First-principles data

| Formula | System | Method | Strain energy [meV/atom] | avg. in-plane stress (+ = tension) [GPa] |
|---|---|---|---|---|
| lonsdaleite silicon | +3% biaxial strain parallel to (101̄0), zero out-of-plane strain | DFT-PBEsol | 24.66 | 6.228 |